First-principles data

## Pb3Sn3S2Se4 in P-3m1
r²SCAN results
softest optical mode frequency at q = 0 (negative if unstable): -38.76 1/cm

## GaAlNP in #156, uniaxial [112̄0] strain of -0.75%
r²SCAN results
softest optical mode frequency at q = 0 (negative if unstable): 73.24 1/cm

## strontium zinc oxide (SrZn₃O₄) in #221
AM05 results
softest optical mode frequency at q = 0 (negative if unstable): -188.9 1/cm

## intermetallic Ni₄Zn₃Al in #139
r²SCAN results
softest optical mode frequency at q = 0 (negative if unstable): 163.7 1/cm

## BeZn₄Se₂Te₃ in #8
r²SCAN results
softest optical mode frequency at q = 0 (negative if unstable): 49.24 1/cm
mean clamped-ion dielectric constant: 7.174
n∞ (orientational average): 2.678

## Pd2Tl3 in P-3m1, -2.4% biaxial strain in the (10-10) plane
vdW-DF results
softest optical mode frequency at q = 0 (negative if unstable): 43.00 1/cm

## intermetallic Ru₂NiAl₃ in #164, under 5 GPa
PET-OMat-S (machine-learned potential) results
softest optical mode frequency at q = 0 (negative if unstable): 189.2 1/cm

## yttrium indium oxide in #194, with the lattice vectors of LaInO₃
HSE06 results
softest optical mode frequency at q = 0 (negative if unstable): -70.36 1/cm